| Compound | System | Theory | Remark | min. Zr-O bond distance [angstrom] | Longest Zr–O bond length [angstrom] | Surface–adsorbate Zr–O bond length [angstrom] |
|---|---|---|---|---|---|---|
| clean monoclinic ZrO₂(1̄11) surface | surface Zr atom (bonded to 6 O, and to O of the adsorbate; 1.1 Å below the adsorbate-free surface's top heavy atom) beside reacted SOCl2 (split into ClOS (on O and Zr) and Cl (on Zr)), adsorbed at an areal density of 0.75/nm² | r²SCAN+rVV10 | other products may be lower | 2.06 | 2.26 | 2.43 |